DFT results

Compound, Space group, System, Method, Remark, Result
AtBr3, Cmc21, -, HSE06+D3(BJ), doubtful: it relaxed to a cell whose proportions differ from the given one's by over 8%, formation energy -0.43 eV per atom
LaCrB4, Cmmm, -, PBEsol+DMFT, -, computed band gap 0.00 eV
hexagonal FeGa₂Al₆(101̄0) slab, P6̄2m, film 12.1 angstroms in thickness, SevenNet-l3i5 (machine-learned potential), -, surface energy 0.61 J/m²
SrCa4S5, C2/m, "(100) surface, 5.8 Å film", HSE, -, electron affinity 3.01 eV
cubic HfAu₂Zn(1 1 0) slab, Fm3̄m, film 4.6 angstroms in thickness, GGA-PBEsol, doubtful, density of states within about 0.2 eV of the Fermi level 0.644 states/eV per atom
tetragonal FeIr₇, I4/mmm, "Co on the Fe site, 1 out of 4", GGA-PBEsol, -, density of states within about 0.4 eV of the Fermi level 0.984 states/eV per atom; spin polarisation near the Fermi level 2.62 %; net spin moment of the cell 0.962 μB; largest spin moment on one atom 2.604 μB
Cd6SSe5, Cmmm, "(010) surface, 16.8 Å film", r²SCAN, -, ionization energy 5.25 eV
trigonal BaInSnH, P3m1, -, HSE, -, lattice constant a 4.767 Å; lattice constant c 5.434 Å; density 5.774 g/cm³; mean distance to the nearest neighbour 2.374 Å; mean distance from In to its nearest neighbour 1.932 Å
cubic Li₃SrTa₄O₁₂, Im3̄, -, r²SCAN, -, lattice constant a 7.650 Å
YSc3In2N6, C2, "neutral Sc vacancy (site 2 of 3), 36-atom cell, from the pure elements", GGA-PBEsol, -, formation energy 9.17 eV
orthorhombic CuInTe₂(1 0 0) slab, Pmn2₁, film 8.8 angstroms in thickness, HISS+SOC, -, electron affinity 3.87 eV
rhombohedral Hf₂PSe₂, R3̄m, "2D form, 3 ML", HSE06+D3(BJ), -, computed band gap 0.00 eV
rhombohedral Ta₄Nb₃C₇, R3̄m, -, HSE, -, density of states within about 0.4 eV of the Fermi level 0.269 states/eV per atom
tetragonal Pd₈Al, I4/mmm, -, PBEsol+DMFT, -, largest lasting moment of a d shell in the paramagnet 0.077 μB; largest instantaneous moment of a d shell 0.701 μB; mass enhancement of the quasiparticles 1.151
orthorhombic InGaS₂Se, Cmc2₁, -, r²SCAN+D3(BJ)-ATM, -, volume 23.5 Å³ per atom
Ag8Ga, I4/mmm, "neutral Ag vacancy (next to 10 Ag and 2 Ga), 27-atom cell", HSE, -, density of states within about 0.4 eV of the Fermi level 0.246 states/eV per atom
Sr3Au2Sn2, C2/m, "neutral Au-on-Sn antisite, 28-atom cell", rev-vdW-DF2, -, density of states within about 0.4 eV of the Fermi level 0.513 states/eV per atom
Ga5AlAs2Sb4, Pm, -, MACE-MPA-0+D3(BJ) (machine-learned potential), -, bulk modulus 57 GPa
monoclinic Pb₈S₅SeTe₂, P2/m, "neutral Te on the S site (site 3 of 3), simulation box of 32 atoms", HSE, -, computed widest gap near the Fermi level 0.579 eV; computed gap between filled and empty levels 0.579 eV
hexagonal InGa₃Te₄, P6₃mc, -, r²SCAN+D3(BJ), -, computed widest gap near the Fermi level 0.601 eV; computed gap between filled and empty levels 0.601 eV
rhombohedral Y₄Zn₃Sn, R3̄m, -, WC, doubtful: it includes the strain energy of another functional's geometry, formation energy -0.45 eV per atom
trigonal MgZn₂N₂(101̄1) slab, P3̄m1, film 10.2 angstroms in thickness, GGA-PBEsol, -, computed smallest direct gap 0.254 eV
tetragonal LiBrF₄, I4̄, "neutral native Br interstitial, simulation box of 48 atoms", DFT-LDA, doubtful, net spin moment of the cell 0.334 μB; largest spin moment on one atom 0.142 μB
hexagonal VW₂CN₂(112̄0) slab, P6̄m2, film 7.1 angstroms in thickness, HSE, -, computed band gap 0.00 eV
monoclinic MnCoFe₄Pt₂Pd₂Ni₂, Pm, -, GGA-PBEsol, -, mean distance from Fe to its 12 nearest neighbours 2.604 Å; mean distance from Pt to its 12 nearest neighbours 2.625 Å
ScMoO4F, C2/m, "(001) surface, 14.8 Å film", GGA-PBEsol, -, electron affinity 5.19 eV
MgLaIrGe2, I-4m2, -, r²SCAN+SOC, doubtful: it includes the strain energy of another functional's geometry, formation energy -0.72 eV per atom
monoclinic K₅H₃F₂, C2/m, -, GGA-PBEsol, -, computed band gap 3.78 eV
monoclinic ScSeS(0 0 1) slab, C2/m, film 10.1 angstroms in thickness, HSE, -, ionization energy 5.70 eV
monoclinic WMo₄S₁₀, Cm, "2D form, 1-layer slab", r²SCAN+D3(BJ), -, electron effective mass 0.42 electron masses
Pd8SbP2, C2/m, -, r²SCAN, -, shortest distance between two atoms 2.342 Å
TiPt2CuAl2, P2/m, "(110) surface, 3.8 Å film", GGA-PBEsol, -, work function 4.35 eV